cubic Ta6AlGe in No. 200, substitutional arsenic on the germanium site, 1 in every 4 substituted
functional: PBEsol
ΔE_sub: -0.11 eV

cubic Sr4BiTe3 in No. 221, substitutional iodine on the tellurium site, 1 in every 12 substituted
functional: HSE06
ΔE_sub: -1.07 eV

tetragonal Cs3RbBr4 in No. 139, substitutional sodium on the rubidium site, 1 in every 5 substituted
functional: LDA
remark: doubtful: it includes the strain energy of another functional's geometry
ΔE_sub: 0.82 eV

Rb4CdCl6 in R-3c, Cs substituting for Rb (8-fold site), 1 in 16
functional: r2SCAN+SOC
remark: doubtful: it includes the strain energy of another functional's geometry
ΔE_sub: -0.05 eV

orthorhombic CuAlSTe in No. 24, substitutional germanium on the aluminum site, 1 in every 8 substituted
functional: vdW-DF-cx
remark: doubtful: it includes the strain energy of another functional's geometry
ΔE_sub: 1.93 eV

monoclinic Ca3Mg2Al7 in No. 12, substitutional gallium on the aluminum site (6-fold site), 1 in every 21 substituted
functional: LDA
remark: doubtful: it includes the strain energy of another functional's geometry
ΔE_sub: -0.14 eV

1T-NbS2 in P-3m1, V substituting for Nb, 1 in 9
functional: HSE06+D3(BJ)
remark: doubtful: it includes the strain energy of another functional's geometry
ΔE_sub: -0.14 eV

trigonal Ta4V2C3 in No. 156, substitutional hafnium on the tantalum site (site 3 of 4), 1 in every 16 substituted
functional: HSE06
ΔE_sub: 0.29 eV

orthorhombic Ca2Ir3RhP4 in No. 21, substitutional arsenic on the phosphorus site (site 1 of 3), 1 in every 12 substituted
functional: r2SCAN
ΔE_sub: 0.87 eV

triclinic Ge7S3Se2Te2 in No. 1, substitutional iodine on the tellurium site (site 2 of 2), 1 in every 4 substituted
functional: PBEsol
ΔE_sub: 0.48 eV

Nb3Au2 in I4/mmm, Lu substituting for Nb (next to 5 Au and 9 Nb), 1 in 15
functional: HSE06
ΔE_sub: -0.05 eV

NiAs-type TiS, substitutional indium on the titanium site, 1 in every 18 substituted
functional: HSE06
ΔE_sub: 4.39 eV

tetragonal Ru2CoNi2Al5 in No. 123, substitutional iridium on the ruthenium site, 1 in every 8 substituted
functional: r2SCAN
remark: doubtful
ΔE_sub: -0.83 eV

rhombohedral Ni3C, substitutional silicon on the carbon site, 1 in every 8 substituted
functional: HSE06
ΔE_sub: 0.21 eV

monoclinic LiC2O2 in No. 12, substitutional phosphorus on the carbon site (site 2 of 2), 1 in every 20 substituted
functional: LDA
remark: doubtful: it includes the strain energy of another functional's geometry
ΔE_sub: 0.83 eV

triclinic CuZn3InS5 in No. 1, substitutional gallium on the indium site (site 1 of 2), 1 in every 4 substituted
functional: BLYP
remark: doubtful: it includes the strain energy of another functional's geometry
ΔE_sub: -0.24 eV